Simulation summary

| Formula | Space group | System | Method | Remark | Energy of formation [eV per atom] |
|---|---|---|---|---|---|
| Zr8Rh | I4/mmm, No. 139 | - | DFT-r2SCAN | - | -0.1 |
| Mg2SiGeP2As2 | P1, No. 1 | P1 ordering, 50% unlike pairs | DFT-PBEsol | - | -0.3 |
| FePbGe | P42/mcm | - | MACE-MPA-0 (machine-learned potential) | - | 0.3 |
| VFe | P4/nmm, No. 129 | - | DFT-PBEsol | - | -0.1 |
| RbBaAs | P-62m | - | DFT (LDA) | doubtful: it includes the strain energy of another functional's geometry | -0.7 |
| MgCd4S3Se2 | R3m, No. 160 | - | SCAN+rVV10 | - | -0.9 |
| Mg4ZnSeTe4 | R3m, No. 160 | - | DFT-PBEsol | - | -0.8 |
| VFe5 | Cmmm, No. 65 | - | DFT-r2SCAN | doubtful | -0.1 |
| MgNa2SnTe4 | I-4, No. 82 | - | DFT-r2SCAN | doubtful: it relaxed to a cell whose proportions differ from the given one's by over 8% | -0.8 |
| Hf2VMoN2 | Amm2, No. 38 | - | r2SCAN+rVV10 | - | -1.1 |
| Co4AgFe | Pmm2, No. 25 | - | DFT-PBEsol | - | 0.2 |
| Sr2MgAl3 | Cm, No. 8 | - | DFT-HSE06 | - | -0.2 |